DFT results

formula; system; theory; d(Sb–Sb) at the TS (bond formed) [angstrom]; d(C–Ga) at the TS (bond formed) [angstrom]; transition-state interatomic distance of the Sb–C bond broken in the reaction [angstrom]; lower bound on the TS imaginary frequency [cm^-1]
clean GaSb (110); "reaction Sb(CH3)3(g) → Sb(CH3)2* + CH3* (dissociative adsorption; Sb(CH3)2 goes to the Sb atom and CH3 to the Ga atom) at two bonded surface atoms (bare Ga and bare Sb), surface cell area 1.58 nm²"; r2SCAN+rVV10; 3.36; 2.08; 2.99; 100